Crystal  Space group  Case  Theory  Remark  Result
tetragonal CuRhHf$_4$  No. 123  Ag dopant on a Cu site (Ag$_{Cu}$), 1 of 4 replaced  DFT (PBEsol)  -  N(E) within ~0.4 eV of E$_F$ 0.671 states/eV per atom
rhombohedral Ga$_8$InAg$_6$  No. 148  -  HSE06 hybrid DFT  doubtful  N(E) within ~0.4 eV of E$_F$ 0.236 states/eV per atom
hexagonal MoTaSi  No. 189  As dopant on a Si site (As$_{Si}$) (6-fold site), 1 of 9 replaced  r²SCAN+SOC  -  N(E) within ~0.4 eV of E$_F$ 0.300 states/eV per atom
orthorhombic AuAgPt$_2$W$_2$  No. 74  -  r2SCAN meta-GGA  -  N(E) within ~0.4 eV of E$_F$ 0.405 states/eV per atom; E$_{mix}$ (ref. WPtAg and WPtAu, both P4/nmm) -16.22 meV atom⁻¹
cubic GaAl$_7$Pd$_8$  No. 227  large pair separation  DFT (PBEsol)  -  N(E) within ~0.4 eV of E$_F$ 0.339 states/eV per atom; pair interaction energy E$_{int}$ (negative values indicate attraction) 0.016 eV
rhombohedral Ni$_3$VZr$_2$  No. 166  neutral Zr vacancy defect (Va$_{Zr}$), supercell of 24 atoms  DFT (PBEsol)  -  N(E) within ~0.4 eV of E$_F$ 1.223 states/eV per atom; near-E$_F$ spin polarization 1.16 %; total magnetic moment per cell 0.854 Bohr magnetons; maximum local spin moment 0.140 Bohr magnetons
monoclinic Cu$_7$Au$_5$  No. 12  neutral Cu vacancy defect (Vac$_{Cu}$) (site 1 of 4), supercell of 36 atoms  r2SCAN meta-GGA  -  N(E) within ~0.4 eV of E$_F$ 0.287 states/eV per atom
PtV2Te6  -  As substituting for Te (next to 1 Pt and 2 V) in a sheet, 1 in 18  r2SCAN meta-GGA  -  N(E) within ~0.4 eV of E$_F$ 0.454 states/eV per atom; near-E$_F$ spin polarization 31.01 %; maximum local spin moment 1.859 Bohr magnetons
tetragonal AuFe$_2$Hf$_5$  No. 140  -  HSE06 hybrid DFT  -  N(E) within ~0.4 eV of E$_F$ 0.632 states/eV per atom
tetragonal NiZrSi  No. 129  Pt dopant on a Ni site (Pt$_{Ni}$), 1 of 8 replaced  r2SCAN meta-GGA  -  N(E) within ~0.4 eV of E$_F$ 0.556 states/eV per atom
orthorhombic PtY$_2$Si  No. 38  neutral Pt vacancy defect (Vac$_{Pt}$), supercell of 24 atoms  r²SCAN+SOC  -  N(E) within ~0.4 eV of E$_F$ 0.546 states/eV per atom
D024 Pt$_3$Ti  No. 194  Cu dopant on a Pt site (Cu$_{Pt}$) (site 2 of 2), 1 of 24 replaced  DFT (PBEsol)  -  N(E) within ~0.4 eV of E$_F$ 0.568 states/eV per atom
Sn3Ge7Si2  Cm  neutral Ge vacancy (site 5 of 7), 36-atom cell  r2SCAN meta-GGA  -  N(E) within ~0.4 eV of E$_F$ 0.176 states/eV per atom
trigonal Mo$_2$WTaC$_4$  No. 156  -  MS-B86bl  -  N(E) within ~0.4 eV of E$_F$ 0.341 states/eV per atom
cubic Rh$_3$CaO$_4$  No. 223  neutral antisite Ca on the Rh sublattice (Ca$_{Rh}$), supercell of 32 atoms  HSE06 hybrid DFT  -  N(E) within ~0.4 eV of E$_F$ 0.359 states/eV per atom
Hf3TiMo4N4  I4mm  -  r2SCAN meta-GGA  -  N(E) within ~0.4 eV of E$_F$ 0.435 states/eV per atom; shear modulus (VRH average) 150.5 GPa; VRH Young's modulus 379.9 GPa; E$_{mix}$ (ref. HfMoN and TiMoN, both P4/nmm) 13.28 meV atom⁻¹; ν$_{VRH}$ 0.262; polycrystalline P-wave velocity 6.508 km s⁻¹